When a carbon–phosphorus defect pair (C_Si–P_Si) in β-Si₃N₄ (charge -3, C1 symmetry, local vibrational mode: the 4th highest of 5 found about its light atoms, in a phonon gap) is calculated with DFT (r2SCAN) (remark: its lab check passed, but had no case like this; the defect has a further local mode, which wasn't calculated; further local modes may be missing; may lie within the host's longitudinal optical band), the harmonic frequency is 771 cm-1, the harmonic vibrational wavenumber after ¹²C → ¹³C isotopic substitution of the defect's C is 768 cm-1 and the ν̃_harm (¹⁴N → ¹⁵N at an N 1.54 Å from the defect C) is 765 cm-1.
When an O atom (bonded to 2 In, 1 Ga and 1 Zn; to 2 In and 1 Ga without the defect; 3.47 Å from the defect) at interstitial H (charge -1; as a hydroxyl; nearest metals Zn at 2.4 Å, Ga at 2.4 Å, Ga at 2.8 Å, Ga at 3.4 Å and Ga at 3.6 Å) in amorphous InGaZnO4 (cooled at 270 K/ps) is calculated with LAK on r²SCAN geometries (remark: such values missed their lab check; a learned potential made the glass; metals trap two of the electrons, and in HSE06 such forms are almost never as stable as charge +1; includes a lasting rearrangement of the glass), the ¹⁷O quadrupole coupling constant (C_Q) is 3.93 MHz.
We ran r²SCAN+rVV10 on the reaction O-[C3H9Si]* + AlMe3 → O-AlMe2* + [C3H9Si]Me (AlMe3 = trimethylaluminium) at a full inhibitor layer of (dimethylamino)trimethylsilane (bound by SiMe3(NMe2) + H* → SiC3H9* + C2H7N; 2.7 per nm²) on non-crystalline Al₂O₃ with 7.2 surface OH groups per square nanometer (lateral cell area: 1.11 nm²) (remark: one patch of a glass that a learned potential made; the slab has a lower form) and found that its partial charge of the reacting O atom at the transition state from Bader analysis is -1.72 e, its partial charge of the reacting Si atom at the transition state from Bader analysis is 2.95 e, its partial charge of the reacting Al atom at the transition state from Bader analysis is 2.44 e and its partial charge of the reacting C atom at the transition state from Bader analysis is -0.74 e.
We ran DFT-PBEsol on polar orthorhombic (Pca21) HfO2 with Mg on 3.12% of the cation sites and compensating vacancies on 1.56% of the O sites ((111) film at -3% biaxial strain, one quasi-random Hf31MgO63 cell, single domain, axis 1 the long one and 3 along the polarization as counted from fluorite) (remark: not checked against measurements) and found that its elastic stiffness constant C11 is 435 GPa, its elastic stiffness constant C22 is 409 GPa, its elastic stiffness constant C33 is 390 GPa, its elastic stiffness constant C23 is 144 GPa, its elastic stiffness constant C13 is 147 GPa and its elastic stiffness constant C12 is 186 GPa.
We ran optB88-vdW//r²SCAN+rVV10 on the reaction SiMe2(nOct)(NMe2) → SiC11H26N* + CH3* (SiMe2(nOct)(NMe2) = (dimethylamino)dimethyl(octyl)silane) on bare (110) face of tungsten (lateral cell area: 1.48 nm²) (remark: r2SCAN+rVV10 missed its lab check on barriers; crowded by its periodic images) and found that its activation barrier from the adsorbed state is 0.82 eV and its transition-state energy relative to the separated reactants is -1.24 eV.
When the gas-phase reaction SiH2Br2 → SiBr2 + H2 is calculated with RPBE//PBE0-D3(BJ) (remark: not checked against measurements), the reaction enthalpy at 298 K is 109.5 kJ/mol.
When an unsupported (-101) nanosheet comprising 8 cationic layers of m-HfO₂ (P21/c) (3 HF adsorbed on each surface per 35 Å² cell) is calculated with LDA on r²SCAN+rVV10 geometries (remark: not checked against measurements; sensitive to the arrangement of H), the magnitude of the vacuum-level step across the film is 0.00 eV.
We ran DFT (r2SCAN) on a Ga atom (bonded to 5 O; 3.43 Å from the defect) at interstitial H (charge -1; as H on metal; nearest metals Zn at 1.6 Å, In at 2.3 Å, In at 2.6 Å, Ga at 3.4 Å and In at 3.6 Å) in In-Ga-Zn oxide (amorphous, 2:2:1 metal atomic ratio) (remark: such values missed their lab check; a learned potential made the glass; usually not the lowest form at this charge) and found that its ⁷¹Ga C_Q is 19.7 MHz and its asymmetry parameter of the nuclear quadrupole interaction is 0.65.
We ran hybrid DFT (HSE06) on interstitial Ge in diamond cubic Si [Fd-3m] (in the lowest form on its migration path) (remark: a rival form or path lies close; the same calculation in r2SCAN missed its lab check) and found that its relaxation volume ΔV_rel of the 0 charge state is 15.3 Å³.
We ran r²SCAN+rVV10 on the etch step (*O)3Si(OH) + HF(g) → (*O)2SiF(OH) + *OH (HF breaking the Si-O back bond) on silylated a-SiO₂ (OSiMe3: 2.1 nm⁻², OH: 2.1 nm⁻²) (at the silicon atom originally bound to oxygen at 1.60, 1.61, 1.62 and 1.65 Å, with the 1.60 Å bond being cleaved, 1.45 nm² slab model) (remark: one patch of a glass that a learned potential made; one site of one small amorphous model) and found that its Hirshfeld charge of the reacting O in the TS is -0.20 e, its Hirshfeld charge of the reacting F in the TS is -0.19 e, its Hirshfeld charge of the reacting H in the TS is 0.13 e and its dipole change Δμ per cell along the outward surface normal (adsorbed-product state minus starting surface) is 0.06 e Å.
We ran r²SCAN with HSE06 band edges on a boron-on-oxygen substitution (B_O) in trigonal YOF (remark: the host's gap may be too narrow) and found that its ε(3+/1+) − E_v is 4.12 eV, its E_c − ε(3+/1+) is 2.52 eV, its ε(1+/1-) − E_v is 4.51 eV, its E_c − ε(1+/1-) is 2.13 eV, its ε(1-/2-) − E_v is 5.03 eV and its E_c − ε(1-/2-) is 1.61 eV.
When heavily antimony-doped SnO₂ (P42/mnm) with 2.08% tin-site substitution (5.7×10²⁰ cm⁻³) (periodically repeated neutral dopants, lattice constants fixed at the undoped r2SCAN values, no SOC) is calculated with LAK on r²SCAN geometries (remark: not checked against measurements), the number of conduction electrons per impurity atom is 1.
When gaseous Al(SiH3)(CH3)Cl is calculated with ωB97X-D3(BJ), the molecular dipole moment is 1.93 D.
We ran r²SCAN-D4//ωB97X-D3(BJ) on the gas-phase dissociation AlMe2(OMe) → AlMe(OMe) + CH3 (remark: not checked against measurements) and found that its D_0 is 3.23 eV.
We ran RPBE + harmonic transition-state theory on rescaled rev-vdW-DF2 geometries and vibrations on F penetration into Mo(110) (1.8 F atoms/nm², from its most stable site on the surface to that 2.15 to 4.3 Å deep) (remark: not checked against measurements) and found that its decimal logarithm of the rate constant k in reciprocal seconds at 200 °C is -54.4, its decimal logarithm of the rate constant k in reciprocal seconds at 300 °C is -42.8 and its decimal logarithm of the rate constant k in reciprocal seconds at 400 °C is -34.6.
When polar orthorhombic (Pca21) Hf₀.₅Zr₀.₅O₂ with Ca on 3.12% of the cation sites and compensating vacancies on 1.56% of the O sites (-2% biaxially strained (001) film, disorder represented by a single Zr₁₆Hf₁₅CaO₆₃ SQS, concerted polarization flip, polar and spacer layers exchanging roles) is calculated with r²SCAN+rVV10 (remark: not checked against measurements), the ferroelectric switching barrier is 59.7 meV per formula unit, the energy difference between the reversed and initial states at fixed dopant positions is 23.6 meV per formula unit and the P_s along c (ΔP/2) is 55.3 μC/cm2.
When one CO molecule in organosilicate glass (SiCOH) with CH3/Si = 1 (Si₂₂C₂₂O₃₃H₆₆ model) (static geometry at the minimum-energy site of one simulation cell, centre 2.31 Å from the closest atom of the guest-free glass, closest contact O···H = 2.62 Å) is calculated with r²SCAN+rVV10 (remark: the glass is a bond-switching model), the largest harmonic wavenumber of the guest species with the host immobilized is 2170 cm-1, the 2nd highest harmonic normal-mode frequency of the gas species with the glass network fixed is 140 cm-1, the guest harm. vib. freq. (3rd highest, glass fixed) is 90 cm-1, the 4th highest guest harmonic frequency in the frozen-host approximation is 80 cm-1, the 5th highest guest harmonic frequency in the frozen-host approximation is 50 cm-1 and the 6th highest guest harmonic frequency in the frozen-host approximation is 40 cm-1.
When antimony interstitial in methylated silica glass (SiCOH) with two methyls per three silicon atoms (q = +2, ensemble mean over amorphous models, lowest-energy site in each) is calculated with DFT (r2SCAN) (remark: this method missed its lab check; the glass is a bond-switching model), the distance from Sb to its nearest neighbor is 2.21 Å.
When interstitial S at the asymmetric 52.2° grain boundary (3 -4 0)/(2 -11 10) (Σ75) in fcc Cu (site ranked 9 of 62 from the most stable by a learned potential, 1.04 solute atoms per nm²) is calculated with r²SCAN + Landauer transport (remark: this method missed its lab check on pure metals' clean boundaries; the solute changed the boundary's structure), the solute contribution to the specific grain boundary resistance is 0.147 fΩ m², the specific resistance is 0.343 fΩ m², the 1 − T̄ (T̄ = mean electron transmission probability) is 28.6 % and the Landauer conductance per unit area is 0.8337 ×10¹⁵ S/m².
We ran PBE0-D3(BJ)/SMD//B3LYP-D4 with 12 explicit outer waters on the aqueous equilibrium C2H8NO⁺ ⇌ C2H7NO + H⁺ (ligand, in any protonation state: ethanolamine) (remark: the method's mean absolute error on like measurements is 1.6 log units) and found that its pKa value at 25 °C is 8.2.
We ran HSE06 (relaxed in HSE06) on an interstitial N₂ molecule in a-InGaZnO of composition In:Ga:Zn = 1:4:1 (at a void-edge site hosting molecular N₂ at q = 0, neither N coordinated to a metal, E_F = E_C, N₂ gas reference) (remark: a learned potential made the glass; not checked against measurements; without dispersion; one site in one model) and found that its energy of formation for charge state 0 is 2.00 eV.
We ran ωB97M-V//ωB97X-D3(BJ) on the gas-phase dissociation As(tBu)⁺ (rearranged) → As⁺ + tBu (remark: not checked against measurements; an atom's spin-orbit lowering may be too small) and found that its dissociation energy (T = 0 K) is 3.95 eV.
We ran rev-vdW-DF2//r²SCAN+rVV10 on the reaction H* + H* → H2(g) (recombinative desorption) at neighbouring atoms of two dimers in one row (Si-H and Si-H) on otherwise clean silicon (001)-2×1 surface with one germanium atom just beneath the site (2.36 nm² slab cell) (remark: not checked against measurements; a bare dimer is flat rather than buckled in some state) and found that its overall reaction energy, products separated is 1.51 eV and its reaction energy to the adsorbed products, before desorption is 1.96 eV.
When the gas-phase dissociative ionization e⁻ + TeH(NEtMe) → Te(NEtMe)⁺ + H + 2 e⁻ is calculated with CCSD(T)//ωB97X-D3(BJ) (remark: not checked against measurements; a ground state's spin is unsure), the thermochemical onset at 0 K is 9.79 eV.